At the r²SCAN level, a-SiOₓ with x = 1.75 and one extra Ni atom (charge +2, mean over cells' lowest sites) (remark: this method missed its lab check; the glass is a bond-switching model) shows a shortest Ni–X distance (X = any atom) of 1.97 angstrom. At the GGA-PBEsol level, Ni on Ta's site at the 1/2⟨111⟩ edge dislocation in Ta (Im-3m) (Burgers vector 1/2⟨111⟩, line along ⟨112⟩, glide plane (110), one defect per 8.0 Å of line) shows a nearest-neighbor distance of Ni at the dislocation core of 2.47 angstrom, a Löwdin atomic charge of Ni at the dislocation core of 0.50 e, a lowest-energy site to core center distance of 0.9 angstrom and an excess Voronoi volume of its most stable site in the clean dislocation core of -2.7 %.